{"formula": "tetragonal RuPd2Al3", "sg": "P4/mmm", "xc": "r²SCAN", "formation energy [eV atom⁻¹]": -0.88}
{"formula": "monoclinic CaZn2(AsO4)2·4H2O", "sg": "Pc", "xc": "r²SCAN", "formation energy [eV atom⁻¹]": -1.47}
{"formula": "tetragonal Fe5IrPt2", "sg": "I4/mmm", "xc": "r²SCAN", "formation energy [eV atom⁻¹]": -0.20}
{"formula": "rhombohedral K4La3CeS8", "sg": "R-3m", "xc": "r²SCAN+rVV10", "formation energy [eV atom⁻¹]": -2.19}
{"formula": "monoclinic Ba2GaSnN", "sg": "P21/m", "xc": "r²SCAN+rVV10", "formation energy [eV atom⁻¹]": -0.80}
{"formula": "triclinic V2O3F3", "sg": "P1", "xc": "r²SCAN+U", "formation energy [eV atom⁻¹]": -2.64}
{"formula": "La2AgSn8", "sg": "P4/mmm", "xc": "r²SCAN", "formation energy [eV atom⁻¹]": -0.32}
{"formula": "C8H10ClN3O2", "sg": "P-1", "xc": "r²SCAN+rVV10", "formation energy [eV atom⁻¹]": -0.33}
{"formula": "Sr7GeN6", "sg": "Pbcn", "xc": "r²SCAN", "formation energy [eV atom⁻¹]": -0.76}
{"formula": "monoclinic In2GaAlS6", "sg": "C2/c", "xc": "r²SCAN", "formation energy [eV atom⁻¹]": -0.85}
{"formula": "cubic Ca6Cu16N", "sg": "Im-3m", "xc": "r²SCAN", "formation energy [eV atom⁻¹]": -0.21}
{"formula": "monoclinic La3Pd3Ga", "sg": "C2/m", "xc": "r²SCAN", "formation energy [eV atom⁻¹]": -0.82}
{"formula": "Y5P4Te", "sg": "Immm", "xc": "r²SCAN", "formation energy [eV atom⁻¹]": -1.83}
{"formula": "tetragonal Ti2AlSi2", "sg": "P4/mbm", "xc": "r²SCAN", "formation energy [eV atom⁻¹]": -0.58}
{"formula": "monoclinic Tl3YSc2Se6", "sg": "C2/m", "xc": "r²SCAN+rVV10", "formation energy [eV atom⁻¹]": -1.50}
{"formula": "orthorhombic Ca3Au2Ge3", "sg": "Cmcm", "xc": "r²SCAN", "formation energy [eV atom⁻¹]": -0.75}
{"formula": "monoclinic In16Sn12Bi", "sg": "Cm", "xc": "r²SCAN", "formation energy [eV atom⁻¹]": 0.08}
{"formula": "CsTl2MoCl6", "sg": "P21/c", "xc": "r²SCAN+U+rVV10", "formation energy [eV atom⁻¹]": -1.46}
{"formula": "orthorhombic TiNiZn", "sg": "Cmcm", "xc": "r²SCAN", "formation energy [eV atom⁻¹]": -0.38}
{"formula": "orthorhombic ZrRuIrZn", "sg": "Pmmm", "xc": "r²SCAN", "formation energy [eV atom⁻¹]": -0.55}
{"formula": "Ba4U3O10", "sg": "C2", "xc": "r²SCAN+U", "formation energy [eV atom⁻¹]": -3.34}
{"formula": "monoclinic Cs5RbCl6", "sg": "C2/m", "xc": "r²SCAN+rVV10", "formation energy [eV atom⁻¹]": -2.29}
{"formula": "orthorhombic Ba2InSi", "sg": "Amm2", "xc": "r²SCAN", "formation energy [eV atom⁻¹]": -0.50}
{"formula": "rhombohedral V4Mo3", "sg": "R-3m", "xc": "r²SCAN", "formation energy [eV atom⁻¹]": -0.12}
{"formula": "orthorhombic Cu5GaSe6", "sg": "Fmm2", "xc": "r²SCAN", "formation energy [eV atom⁻¹]": -0.33}
{"formula": "triclinic Ba2Cu2CrF12", "sg": "P-1", "xc": "r²SCAN+U", "formation energy [eV atom⁻¹]": -2.99}
{"formula": "monoclinic C11H12F3NO2", "sg": "P21", "xc": "r²SCAN+rVV10", "formation energy [eV atom⁻¹]": -0.34}
{"formula": "rhombohedral ScPtAl4Ge2", "sg": "R-3m", "xc": "r²SCAN", "formation energy [eV atom⁻¹]": -0.67}
{"formula": "tetragonal Au4InSnSb2", "sg": "I4/mmm", "xc": "r²SCAN", "formation energy [eV atom⁻¹]": -0.09}
{"formula": "NbMoSn4", "sg": "I4/mcm", "xc": "r²SCAN", "formation energy [eV atom⁻¹]": 0.02}
{"formula": "tetragonal Li2SrPaF8", "sg": "I-4", "xc": "r²SCAN", "formation energy [eV atom⁻¹]": -3.86}
{"formula": "C15H18ClNO4S", "sg": "P21", "xc": "r²SCAN+rVV10", "formation energy [eV atom⁻¹]": -0.28}